DFT results

c-boron nitride, point defect Ni(B), charge +1, spin 1, about Cs symmetry, nucleus: Ni with 4 N at 1.77 Å, part of the defect and with the most spin
functional: hybrid DFT (HSE06)
remark: not checked against measurements
C_Q(⁶¹Ni): 50.7 MHz
η: 0.15

anatase TiO2 (I41/amd), Ni on Ti's site, charge +1, spin 1/2, about Cs symmetry, nucleus: Ni with 6 O at 1.84 to 1.88 Å, part of the defect, 1.84 Å from the atom with the most spin
functional: r2SCAN on HSE06 geometries
remark: not checked against measurements; a lower, rearranged state exists
C_Q(⁶¹Ni): -10.4 MHz

MgO (magnesium oxide) (Fm-3m, No. 225), point defect Ni(Mg), charge -1, spin 1/2, about D2h symmetry, nucleus: Ni with 6 O at 2.15 to 2.26 Å, part of the defect and with the most spin
functional: PBEsol on HSE06 geometries
remark: not checked against measurements; not a gapped ground state in this method
C_Q(⁶¹Ni): 58.9 MHz

diamond cubic silicon (Fd-3m, No. 227), Ni(i)–B(Si) complex, charge 0, spin 1/2, about Cs symmetry, nucleus: Ni with 1 B at 2.10 Å and 7 Si at 2.44 to 2.77 Å, part of the defect and with the most spin
functional: DD-PBE0 on HSE06 geometries
remark: not checked against measurements; another electronic state than HSE06's
C_Q(⁶¹Ni): 7.11 MHz